At the TASK on r2SCAN+rVV10 geometries level, γ-InSe:Cl (R3m) with 3.12% of Se replaced by Cl (5.3 × 10^20 cm^-3) (bulk layered crystal, ordered array of neutral dopants, site bonded to 3 In in the upper half of its layer (along z), undoped r2SCAN+rVV10 lattice, no SOC) (remark: the same calculation in HSE06 missed its lab check; the sampled k-points may miss some valleys) shows an optical effective mass of the electrons of 0.432 m_e and a unscreened plasma energy of 1.30 eV.